Computed values

Q: What does r²SCAN ΔSCF on r²SCAN+rVV10 geometries give for a surface Al atom (bonded to 6 O; 3.1 Å below the surface's top heavy atom; one of 10 alike) of hydroxylated α-Al2O3(1-102), with 4.1 terminal OH and 4.1 bridging OH per nm²?
A: The binding energy offset of the aluminum 2p3/2 photoemission peak from the substrate's own peak is 0.03 eV, the initial-state term of ΔE<sub>B</sub>(Al 2p3/2) relative to the substrate line is -0.06 eV and the Al 2p3/2 core-level shift from the substrate line (final-state part only) is 0.09 eV.